Computed values

transition-state theory on optB88-vdW//r²SCAN+rVV10 (no better than guessing on published processes) run on clean tungsten (110) versus OH-terminated amorphous SiO2 (4.1 OH/nm²), initial uptake of tricarbonyl(trimethylenemethane)ruthenium after the inhibitor (dimethylamino)trimethylsilane (100 Pa; a layer with a one-molecule gap in each cell wherever it stays), precursor pressure of 10 Pa (remark: r2SCAN+rVV10 missed its lab check on sticking probabilities; first steps on ideal surfaces, not a film's selectivity; one patch of a glass that a learned potential made; the limits are for a further step that takes 1 s or no time; the reference surface relaxed to a lower form; the slab has a lower form; this approach missed its lab check on selectivity; uptake on SiO2 is rough; uptake on W(110) may be too high) finished: lower bound on log10 of the ratio of uptake rates, W(110) to SiO2, at 250 °C = 13.7, log10(uptake rate on W(110) / uptake rate on SiO2) at 250 °C, upper limit = 15.8